c-In2O3, vacancy on the In sublattice paired with a Si-on-In substitution, ground-state structure at each charge state q | DD-r2SCAN (remark: not checked against measurements) | lowest principal value of the elastic dipole tensor for q = -2, E_F = E_VBM (positive = expansive) -9.9 eV | second-largest principal value of the elastic dipole tensor P_ij at q = -2 with the Fermi level at the valence band edge (positive sign for expansion) 1.3 eV | largest eigenvalue of the defect force-dipole tensor at charge -2, with the Fermi level at the valence band edge (positive when the defect expands the lattice) 12.7 eV
InGaZnO4 [P2/m], Hf on In's site next to a vacancy of In, with its cations ordered, in its lowest form at each charge | DD-r2SCAN (remark: not checked against measurements) | lowest principal value of the elastic dipole tensor for q = -2, E_F = E_VBM (positive = expansive) -2.0 eV | second-largest principal value of the elastic dipole tensor P_ij at q = -2 with the Fermi level at the valence band edge (positive sign for expansion) 0.3 eV | largest eigenvalue of the defect force-dipole tensor at charge -2, with the Fermi level at the valence band edge (positive when the defect expands the lattice) 1.4 eV
beta-Si3N4, interstitial Ag, in the most stable geometry along its diffusion pathway | r2SCAN (remark: the supercell may bias an open shell's anisotropy; not checked against measurements) | lowest eigenvalue of the elastic dipole tensor in charge state 0 (positive for lattice expansion) 4.0 eV | second-largest principal component of the elastic dipole tensor for charge state 0 (positive if the defect expands the lattice) 9.9 eV | highest principal component of the elastic dipole tensor, P_max (charge state 0, positive for expansion of the host) 9.9 eV
4H-SiC [P6_3mc], Y-on-Si substitution, ground-state structure at each charge state q | DD-r2SCAN (remark: not checked against measurements) | lowest eigenvalue of the elastic dipole tensor in charge state 0 (positive for lattice expansion) 15.8 eV | second-largest principal component of the elastic dipole tensor for charge state 0 (positive if the defect expands the lattice) 22.1 eV | highest principal component of the elastic dipole tensor, P_max (charge state 0, positive for expansion of the host) 24.1 eV
wurtzite GaN [P6_3mc], interstitial F paired with a B-on-Ga substitution, ground-state structure at each charge state q | HSE06 (remark: not checked against measurements) | lowest principal value of the elastic dipole tensor for q = -1, E_F = E_VBM (positive = expansive) -7.5 eV | second-largest principal value of the elastic dipole tensor P_ij at q = -1 with the Fermi level at the valence band edge (positive sign for expansion) -7.5 eV | largest eigenvalue of the defect force-dipole tensor at charge -1, with the Fermi level at the valence band edge (positive when the defect expands the lattice) 23.1 eV
MgO [Fm-3m], F on O's site next to a vacancy of Mg, in its lowest form at each charge | HSEsol (remark: the supercell may bias an open shell's anisotropy; not checked against measurements) | lowest eigenvalue of the elastic dipole tensor in charge state 0 (positive for lattice expansion) -1.0 eV | second-largest principal component of the elastic dipole tensor for charge state 0 (positive if the defect expands the lattice) 3.1 eV | highest principal component of the elastic dipole tensor, P_max (charge state 0, positive for expansion of the host) 3.1 eV
zincblende Si0.5Ge0.5 [F-43m], Ge self-interstitial, chemically ordered alloy, most stable configuration at every charge state | r2SCAN (remark: the same atoms are lower as another defect; not checked against measurements) | lowest eigenvalue of the elastic dipole tensor in charge state 0 (positive for lattice expansion) 5.3 eV | second-largest principal component of the elastic dipole tensor for charge state 0 (positive if the defect expands the lattice) 7.4 eV | highest principal component of the elastic dipole tensor, P_max (charge state 0, positive for expansion of the host) 15.7 eV
monoclinic HfO2 [P21/c], interstitial N next to interstitial N, in its lowest form at each charge | DD-r2SCAN (remark: not checked against measurements) | lowest eigenvalue of the elastic dipole tensor in charge state 0 (positive for lattice expansion) 10.7 eV | second-largest principal component of the elastic dipole tensor for charge state 0 (positive if the defect expands the lattice) 15.5 eV | highest principal component of the elastic dipole tensor, P_max (charge state 0, positive for expansion of the host) 20.0 eV